First-principles data

[r2SCAN] monoclinic Cu4PtSi in C2/m, no. 12: Vzz(Si) = -1.66 ×10²¹ V/m², ηQ(Si) = 0.75
[r2SCAN+rVV10] Ba2CuGa in R3m: n(Ba 5p) per atom summed over filled states = 6.0, normalized first moment of the occupied Ba 5p projected density of states about EF = -14.19 eV, n(Cu 3d) per atom summed over filled states = 9.8, normalized first moment of the occupied Cu 3d projected density of states about EF = -3.01 eV, n(Ga 4s) per atom summed over filled states = 1.6, normalized first moment of the occupied Ga 4s projected density of states about EF = -5.91 eV